First-principles data

When an In atom (bonded to 5 O at 2.03 to 2.31 Å) in amorphous In-Ga mixed oxide with a molar In-to-Ga ratio of 1:2 (quenched, defect-free, sample ID 8) is calculated with HSE06 on r2SCAN geometries (remark: such values missed their lab check, which had only other elements; a learned potential made the glass; the sign means little, as η is near 1), the ¹¹⁵In quadrupolar coupling constant C_Q is -194 MHz. When an In atom (bonded to 4 O and 1 H; to 5 O without the defect; 2.01 Å from the defect) at an O vacancy with one H 3.4 Å away (charge -1; as H on metal; the missing O was bonded to 3 In and 1 Zn; the metals nearest to the vacant site are In at 1.7 Å, In at 2.0 Å, In at 2.4 Å, In at 2.5 Å and Zn at 3.7 Å) in amorphous In-Zn mixed oxide with a molar In-to-Zn ratio of 5:1 is calculated with HSE06 on r2SCAN geometries (remark: such values missed their lab check, which had only other elements; a learned potential made the glass; the structure isn't a minimum in HSE06; it may ionize in a larger cell; metals trap two of the electrons, and in HSE06 such forms are almost never as stable as charge +1), the ¹¹⁵In quadrupolar coupling constant C_Q is 142 MHz. We ran LAK on r2SCAN geometries on an In atom (bonded to 4 O and 1 H; to 5 O without the defect; 1.86 Å from the defect) at an O vacancy holding two H (charge 0; as two H on metals; the missing O was bonded to 2 In and 1 Zn; nearest metals Zn at 1.8 Å, In at 1.9 Å, In at 2.4 Å, In at 3.1 Å and Zn at 3.6 Å) in amorphous In-Zn mixed oxide with a molar In-to-Zn ratio of 1:2 (remark: such values missed their lab check, which had only other elements; a learned potential made the glass) and found that its ¹¹⁵In quadrupolar coupling constant C_Q is -97 MHz. When an In atom (with a share of the trapped electrons; neighbours O at 2.07, 2.12 and 2.22 Å; nearest metal In at 2.86 Å; 3.28 Å from the defect) at interstitial H (charge -1; as a hydroxyl; nearest metals In at 2.6 Å, In at 2.6 Å, In at 2.8 Å, In at 2.9 Å and In at 3.3 Å) in amorphous In-Ga mixed oxide with a molar In-to-Ga ratio of 2:1 is calculated with LAK on r2SCAN geometries (remark: such values missed their lab check, which had only other elements; a learned potential made the glass; metals trap two of the electrons, and in HSE06 such forms are almost never as stable as charge +1), the ¹¹⁵In quadrupolar coupling constant C_Q is 239 MHz and the EFG asymmetry parameter η is 0.85. We ran LAK on r2SCAN geometries on an In atom (with a share of the trapped electrons; neighbours O at 2.12, 2.16, 2.31 and 2.39 Å; nearest metal Zn at 3.13 Å; 1.86 Å from the defect) at an O vacancy (charge 0; the missing O was bonded to 4 In; nearest metals In at 1.9 Å, In at 2.3 Å, In at 2.6 Å, In at 2.6 Å and In at 2.8 Å) in amorphous In-Ga-Zn oxide (In:Ga:Zn = 3:1:1) (remark: such values missed their lab check, which had only other elements; a learned potential made the glass; it may ionize in a larger cell) and found that its ¹¹⁵In quadrupolar coupling constant C_Q is -179 MHz and its EFG asymmetry parameter η is 0.52. We ran LAK on r2SCAN geometries on an In atom (bonded to 5 O; 2.70 Å from the defect) at an O vacancy (charge 0; the missing O was bonded to 3 In and 1 Ga; nearest metals In at 1.8 Å, In at 2.0 Å, Ga at 2.1 Å, In at 2.7 Å and Ga at 3.7 Å) in amorphous In-Ga oxide (In:Ga = 3:1) (remark: such values missed their lab check, which had only other elements; a learned potential made the glass; it may ionize in a larger cell; the sign means little, as η is near 1) and found that its ¹¹⁵In quadrupolar coupling constant C_Q is -215 MHz. When an In atom (bonded to 5 O; to 6 O without the defect; 2.38 Å from the defect) at an O vacancy with one H 2.5 Å away (charge -1; as H on metal; the missing O was bonded to 3 In and 1 Ga; the metals nearest to the vacant site are Ga at 1.6 Å, In at 2.1 Å, In at 2.2 Å, In at 2.4 Å and In at 3.6 Å) in amorphous In-Ga-Zn-O (In:Ga:Zn = 10:1:1) is calculated with LAK on r2SCAN geometries (remark: such values missed their lab check, which had only other elements; a learned potential made the glass; the structure isn't a minimum in HSE06; metals trap two of the electrons, and in HSE06 such forms are almost never as stable as charge +1; the sign means little, as η is near 1), the ¹¹⁵In quadrupolar coupling constant C_Q is 241 MHz. When an In atom (bonded to 6 O at 2.04 to 2.39 Å) in amorphous In-Zn mixed oxide with a molar In-to-Zn ratio of 2:1 (quenched, defect-free, sample ID 3) is calculated with DFT-r2SCAN (remark: such values missed their lab check, which had only other elements; a learned potential made the glass), the ¹¹⁵In quadrupolar coupling constant C_Q is -227 MHz and the EFG asymmetry parameter η is 0.79. We ran DFT-r2SCAN on an In atom (with a share of the trapped electrons; neighbours O at 2.07, 2.14, 2.15 and 2.61 Å; nearest metal Ga at 2.65 Å; 1.69 Å from the defect) at an O vacancy with one H 3.2 Å away (charge -1; as H on metal; the missing O was bonded to 1 In and 2 Ga; the metals nearest to the vacant site are In at 1.7 Å, Ga at 1.7 Å, Ga at 2.2 Å, Ga at 2.6 Å and Ga at 3.5 Å) in amorphous In-Ga mixed oxide with a molar In-to-Ga ratio of 1:1 (remark: such values missed their lab check, which had only other elements; a learned potential made the glass; metals trap two of the electrons, and in HSE06 such forms are almost never as stable as charge +1; includes a lasting rearrangement of the glass) and found that its ¹¹⁵In quadrupolar coupling constant C_Q is -230 MHz and its EFG asymmetry parameter η is 0.36. We ran LAK on r2SCAN geometries on an In atom (bonded to 6 O; 3.32 Å from the defect) at an O vacancy with one H 4.1 Å away (charge -1; as H on metal; the missing O was bonded to 3 In and 1 Ga; the metals nearest to the vacant site are In at 1.6 Å, In at 1.7 Å, In at 2.5 Å, In at 3.3 Å and In at 3.4 Å) in amorphous In-Ga-Zn oxide (In:Ga:Zn = 4:1:1) (remark: such values missed their lab check, which had only other elements; a learned potential made the glass; it may ionize in a larger cell; metals trap two of the electrons, and in HSE06 such forms are almost never as stable as charge +1) and found that its ¹¹⁵In quadrupolar coupling constant C_Q is 273 MHz. When an In atom (bonded to 5 O; to 6 O without the defect; 2.35 Å from the defect) at an O vacancy holding one H (charge -1; as H on metal; the missing O was bonded to 2 In and 1 Ga; nearest metals Ga at 2.0 Å, In at 2.4 Å, In at 2.4 Å, Zn at 3.1 Å and Ga at 3.1 Å) in amorphous In-Ga-Zn-O (In:Ga:Zn = 2:1:3) is calculated with DFT-r2SCAN (remark: such values missed their lab check, which had only other elements; a learned potential made the glass; it may ionize in a larger cell; metals trap two of the electrons, and in HSE06 such forms are almost never as stable as charge +1; includes a lasting rearrangement of the glass), the ¹¹⁵In quadrupolar coupling constant C_Q is -225 MHz and the EFG asymmetry parameter η is 0.17. We ran HSE06 on r2SCAN geometries on an In atom (bonded to 6 O; 3.48 Å from the defect) at an O vacancy with one H 3.8 Å away (charge -1; as H on metal; the missing O was bonded to 1 Ga and 2 Zn; the metals nearest to the vacant site are In at 1.6 Å, In at 1.8 Å, Zn at 1.9 Å, Zn at 3.5 Å and In at 3.6 Å) in amorphous In-Ga-Zn-O (In:Ga:Zn = 5:1:3) (remark: such values missed their lab check, which had only other elements; a learned potential made the glass; it may ionize in a larger cell; metals trap two of the electrons, and in HSE06 such forms are almost never as stable as charge +1) and found that its ¹¹⁵In quadrupolar coupling constant C_Q is 276 MHz. When an In atom (bonded to 4 O at 2.09 to 2.13 Å) in amorphous In2O3 (defect-free, quenched sample 6) is calculated with HSE06 on r2SCAN geometries (remark: such values missed their lab check, which had only other elements; a learned potential made the glass; the sign means little, as η is near 1), the ¹¹⁵In quadrupolar coupling constant C_Q is -299 MHz. We ran DFT-r2SCAN on an In atom (bonded to 5 O at 2.09 to 2.20 Å) in amorphous In-Zn mixed oxide with a molar In-to-Zn ratio of 1:3 (quenched, defect-free, sample ID 7) (remark: such values missed their lab check, which had only other elements; a learned potential made the glass) and found that its ¹¹⁵In quadrupolar coupling constant C_Q is -125 MHz and its EFG asymmetry parameter η is 0.55. We ran LAK on r2SCAN geometries on an In atom (bonded to 5 O and 1 H; to 6 O without the defect; 2.02 Å from the defect) at an O vacancy holding one H (charge +1; as H on metal; the missing O was bonded to 1 In, 1 Ga and 1 Zn; nearest metals Ga at 1.7 Å, In at 2.0 Å, Zn at 3.2 Å, Ga at 3.2 Å and In at 3.7 Å) in amorphous In-Ga-Zn-O (In:Ga:Zn = 3:2:1) (remark: such values missed their lab check, which had only other elements; a learned potential made the glass; includes a lasting rearrangement of the glass) and found that its ¹¹⁵In quadrupolar coupling constant C_Q is 218 MHz. When an In atom (bonded to 4 O; to 5 O without the defect; 2.67 Å from the defect) at an O vacancy holding one H (charge -1; as H on metal; the missing O was bonded to 3 In and 1 Zn; nearest metals In at 2.0 Å, In at 2.0 Å, Zn at 2.3 Å, In at 2.7 Å and Zn at 3.2 Å) in amorphous In-Ga-Zn oxide (In:Ga:Zn = 4:2:3) is calculated with HSE06 on r2SCAN geometries (remark: such values missed their lab check, which had only other elements; a learned potential made the glass; it may ionize in a larger cell; metals trap two of the electrons, and in HSE06 such forms are almost never as stable as charge +1; the sign means little, as η is near 1), the ¹¹⁵In quadrupolar coupling constant C_Q is -114 MHz.